At the LAK on r2SCAN geometries level, an O atom (bonded to 2 In and 1 Ga; 3.87 Å from the defect) at an O vacancy (charge 0; the missing O was bonded to 2 In and 1 Ga; nearest metals In at 1.9 Å, In at 1.9 Å, Ga at 3.0 Å, In at 3.1 Å and Ga at 3.5 Å) in a-InGaZnO4 (remark: such values missed their lab check; a learned potential made the glass) shows a quadrupole coupling C_Q of ¹⁷O of 4.66 MHz. At the HSE06 ΔSCF on r2SCAN+rVV10 geometries level, a Hf atom (in Cl3H2HfO3Si; bonded to O and 3 Cl, and to O of the surface) of the adsorbed product of the step Si-O-H* + HfCl4 → Si-O-HfCl3* + HCl (earlier: SiCl4 binds at O-H and loses Cl as HCl, then H2O replaces the grafted group's Cl with OH, releasing HCl (three times)) on α-cristobalite SiO2 (101) with silanol number αOH = 4.9 nm⁻² (single silanols) (at a coverage of 0.61/nm²) (remark: not checked against measurements; the product may have lower forms; less sure for a transition metal in a compound) shows a core-level Hf 4f7/2 binding-energy shift (relative to Hf bonded to 4 Cl in gaseous HfCl4) of -1.21 eV.